Calculated properties

Calculations on In6Te4SeS (Cm) with HSE06 hybrid DFT (remark: doubtful: it includes the strain energy of another functional's geometry) yield an energy of mixing from In6Se5S and In6Te5S in the Cm structure of 5.042 meV/atom. Calculations on In₆Te₃Se₂S (Cm, #8) with PBEsol+D3(BJ) (remark: doubtful: it includes the strain energy of another functional's geometry) yield an energy of mixing from In6Se5S and In6Te5S in the Cm structure of 11.29 meV/atom.